First-principles data

Compound & Space group & Functional & Result \\
\hline
orthorhombic Ir₅Pd & Cmmm, orthorhombic & DFT (r2SCAN) & unscreened Drude plasma frequency ħω_p 7.17 eV; lowest principal unscreened plasma frequency 6.19 eV; plasmonic quality factor −ε_1/ε_2 at 633 nm 0.78; fraction of incident sunlight absorbed by an opaque specimen 20 %; visible light transmission (VLT) through a 10 nm film 10 %; hyperbolic bandwidth 0.00 eV \\
Mn2Ru4GaGe & R-3m & DFT (r2SCAN) & unscreened Drude plasma frequency ħω_p 3.10 eV; lowest principal unscreened plasma frequency 2.28 eV; lowest plasmon frequency 19.95 eV; fraction of incident sunlight absorbed by an opaque specimen 44 %; visible light transmission (VLT) through a 10 nm film 16 %; hyperbolic bandwidth 0.00 eV \\
cubic ScIrBi & F4̄3m, cubic & DFT (r2SCAN) & unscreened Drude plasma frequency ħω_p 4.36 eV; lowest plasmon frequency 1.38 eV; optical transparency window width ΔE above the plasmon 0.00 eV; fraction of incident sunlight absorbed by an opaque specimen 56 %; visible light transmission (VLT) through a 10 nm film 32 %; interband ε_2 averaged over 800–2500 nm 10 \\
Ti6MnTe2 & P-62m & DFT (r2SCAN) & unscreened Drude plasma frequency ħω_p 2.24 eV; lowest principal unscreened plasma frequency 1.55 eV; lowest plasmon frequency 18.00 eV; plasmonic quality factor −ε_1/ε_2 at 633 nm 0.05; fraction of incident sunlight absorbed by an opaque specimen 43 %; visible light transmission (VLT) through a 10 nm film 23 % \\
V2CuAl & P4/mmm & DFT (r2SCAN) & unscreened Drude plasma frequency ħω_p 3.50 eV; lowest principal unscreened plasma frequency 2.96 eV; lowest plasmon frequency 17.20 eV; fraction of incident sunlight absorbed by an opaque specimen 47 %; visible light transmission (VLT) through a 10 nm film 16 %; hyperbolic bandwidth 0.00 eV \\
hexagonal Y₃Mg₃CuSn₂ & P6̄2m, hexagonal & DFT (r2SCAN) & unscreened Drude plasma frequency ħω_p 1.57 eV; lowest principal unscreened plasma frequency 1.31 eV; lowest plasmon frequency 13.41 eV; plasmonic quality factor −ε_1/ε_2 at 633 nm 0.21; fraction of incident sunlight absorbed by an opaque specimen 45 %; visible light transmission (VLT) through a 10 nm film 25 % \\
tetragonal ordered Hf₀.₂₅Ti₀.₇₅Fe & P4/mmm, tetragonal & DFT (r2SCAN) & unscreened Drude plasma frequency ħω_p 3.19 eV; lowest plasmon frequency 10.26 eV; fraction of incident sunlight absorbed by an opaque specimen 45 %; visible light transmission (VLT) through a 10 nm film 12 %; hyperbolic bandwidth 0.00 eV; interband ε_2 averaged over 800–2500 nm 20 \\
LaRu2Zn2C & P4/mmm & DFT (r2SCAN) & unscreened Drude plasma frequency ħω_p 3.79 eV; lowest principal unscreened plasma frequency 3.12 eV; lowest plasmon frequency 14.16 eV; fraction of incident sunlight absorbed by an opaque specimen 46 %; visible light transmission (VLT) through a 10 nm film 28 %; hyperbolic bandwidth 0.00 eV \\
orthorhombic La₂Pd₃As & Fmmm, orthorhombic & DFT (r2SCAN) & unscreened Drude plasma frequency ħω_p 2.14 eV; lowest principal unscreened plasma frequency 1.22 eV; lowest plasmon frequency 10.56 eV; fraction of incident sunlight absorbed by an opaque specimen 48 %; visible light transmission (VLT) through a 10 nm film 29 %; hyperbolic bandwidth 0.00 eV \\
rhombohedral RhPt₂Al₄ & R3̄m, rhombohedral & DFT (r2SCAN) & unscreened Drude plasma frequency ħω_p 4.85 eV; lowest principal unscreened plasma frequency 3.58 eV; lowest plasmon frequency 20.37 eV; plasmonic quality factor −ε_1/ε_2 at 633 nm 0.05; fraction of incident sunlight absorbed by an opaque specimen 44 %; visible light transmission (VLT) through a 10 nm film 25 % \\
orthorhombic Y₂Co₂SnC & Immm, orthorhombic & DFT (r2SCAN) & unscreened Drude plasma frequency ħω_p 3.30 eV; lowest principal unscreened plasma frequency 2.75 eV; lowest plasmon frequency 15.01 eV; fraction of incident sunlight absorbed by an opaque specimen 50 %; visible light transmission (VLT) through a 10 nm film 31 %; hyperbolic bandwidth 0.00 eV \\
cubic Au₄Al & P2₁3, cubic & DFT (r2SCAN) & unscreened Drude plasma frequency ħω_p 3.65 eV; plasmonic quality factor −ε_1/ε_2 at 633 nm 0.62; fraction of incident sunlight absorbed by an opaque specimen 30 %; visible light transmission (VLT) through a 10 nm film 21 %; interband ε_2 averaged over 800–2500 nm 62 \\
D019 Co₃Pt & P6₃/mmc, hexagonal & DFT (r2SCAN) & unscreened Drude plasma frequency ħω_p 5.72 eV; lowest principal unscreened plasma frequency 5.42 eV; plasmonic quality factor −ε_1/ε_2 at 633 nm 0.33; fraction of incident sunlight absorbed by an opaque specimen 31 %; visible light transmission (VLT) through a 10 nm film 12 %; hyperbolic bandwidth 0.00 eV \\
CoPd2Ag & P4/mmm & DFT (r2SCAN) & unscreened Drude plasma frequency ħω_p 4.85 eV; lowest principal unscreened plasma frequency 3.33 eV; plasmonic quality factor −ε_1/ε_2 at 633 nm 0.73; fraction of incident sunlight absorbed by an opaque specimen 30 %; visible light transmission (VLT) through a 10 nm film 24 %; hyperbolic bandwidth 0.00 eV \\
orthorhombic ScPtAl₄ & Cmcm, orthorhombic & DFT (r2SCAN) & unscreened Drude plasma frequency ħω_p 4.10 eV; lowest principal unscreened plasma frequency 2.53 eV; lowest plasmon frequency 16.14 eV; plasmonic quality factor −ε_1/ε_2 at 633 nm 0.04; fraction of incident sunlight absorbed by an opaque specimen 38 %; visible light transmission (VLT) through a 10 nm film 16 % \\
hexagonal SrFe₆Ge₆ & P6/mmm, hexagonal & DFT (r2SCAN) & unscreened Drude plasma frequency ħω_p 1.82 eV; lowest principal unscreened plasma frequency 1.69 eV; lowest plasmon frequency 16.92 eV; fraction of incident sunlight absorbed by an opaque specimen 46 %; visible light transmission (VLT) through a 10 nm film 22 %; hyperbolic bandwidth 0.00 eV \\
orthorhombic ScCoSi₂ & Cmcm, orthorhombic & DFT (r2SCAN) & unscreened Drude plasma frequency ħω_p 3.28 eV; lowest principal unscreened plasma frequency 3.01 eV; lowest plasmon frequency 18.78 eV; fraction of incident sunlight absorbed by an opaque specimen 49 %; visible light transmission (VLT) through a 10 nm film 24 %; hyperbolic bandwidth 0.00 eV \\
tetragonal Y₄MgAu₅ & P4/mmm, tetragonal & DFT (r2SCAN) & unscreened Drude plasma frequency ħω_p 4.92 eV; lowest principal unscreened plasma frequency 4.04 eV; lowest plasmon frequency 11.35 eV; plasmonic quality factor −ε_1/ε_2 at 633 nm 0.94; fraction of incident sunlight absorbed by an opaque specimen 34 %; visible light transmission (VLT) through a 10 nm film 49 % \\
tetragonal CaRh₂GaGe & P4/nmm, tetragonal & DFT (r2SCAN) & unscreened Drude plasma frequency ħω_p 4.42 eV; lowest principal unscreened plasma frequency 4.00 eV; lowest plasmon frequency 14.03 eV; plasmonic quality factor −ε_1/ε_2 at 633 nm 0.37; fraction of incident sunlight absorbed by an opaque specimen 37 %; visible light transmission (VLT) through a 10 nm film 29 % \\
monoclinic Mg₃Au₄Ga₇ & C2/m, monoclinic & DFT (r2SCAN) & unscreened Drude plasma frequency ħω_p 5.67 eV; lowest principal unscreened plasma frequency 4.44 eV; lowest plasmon frequency 13.24 eV; plasmonic quality factor −ε_1/ε_2 at 633 nm 0.71; fraction of incident sunlight absorbed by an opaque specimen 23 %; visible light transmission (VLT) through a 10 nm film 14 % \\
hexagonal Y₃Mg₃PtCuAg & P6̄, hexagonal & DFT (r2SCAN) & unscreened Drude plasma frequency ħω_p 3.86 eV; lowest principal unscreened plasma frequency 3.32 eV; lowest plasmon frequency 11.93 eV; plasmonic quality factor −ε_1/ε_2 at 633 nm 0.57; fraction of incident sunlight absorbed by an opaque specimen 35 %; visible light transmission (VLT) through a 10 nm film 30 % \\
hexagonal Nb₄AlC₂S & P6̄m2, hexagonal & DFT (r2SCAN) & unscreened Drude plasma frequency ħω_p 4.48 eV; lowest principal unscreened plasma frequency 1.74 eV; lowest plasmon frequency 21.56 eV; plasmonic quality factor −ε_1/ε_2 at 633 nm 0.26; fraction of incident sunlight absorbed by an opaque specimen 41 %; visible light transmission (VLT) through a 10 nm film 31 % \\
monoclinic Ca₄PtZn & C2/c, monoclinic & DFT (r2SCAN) & unscreened Drude plasma frequency ħω_p 2.89 eV; lowest principal unscreened plasma frequency 2.53 eV; lowest plasmon frequency 10.10 eV; plasmonic quality factor −ε_1/ε_2 at 633 nm 1.3; fraction of incident sunlight absorbed by an opaque specimen 30 %; visible light transmission (VLT) through a 10 nm film 50 % \\
YPd4In & F-43m & DFT (r2SCAN) & unscreened Drude plasma frequency ħω_p 3.59 eV; lowest plasmon frequency 9.24 eV; plasmonic quality factor −ε_1/ε_2 at 633 nm 0.14; fraction of incident sunlight absorbed by an opaque specimen 38 %; visible light transmission (VLT) through a 10 nm film 23 %; interband ε_2 averaged over 800–2500 nm 50 \\